- single gold adatom on suspended monolayer HfSe2 (1T polytype) without defects, where the atom settles on the sheet: r²SCAN+rVV10 (remark: this method missed its lab check) out-of-plane distance from the center plane of the sheet 1.83 Å
- one Xe atom on free-standing graphene with a six-atom hole (one ring) whose 6 rim atoms each carry one H, at the physisorption minimum: r²SCAN+rVV10 vertical distance from the central plane of the sheet 2.83 Å, distance to the centre of the defect measured parallel to the sheet 0.10 Å, net Bader charge of xenon 0.02 e, shortest distance between the guest Xe and the H atoms of the sheet 3.38 Å, maximum displacement magnitude u_max among sheet atoms 0.11 Å, magnetic moment from the integrated net spin density 0.00 μB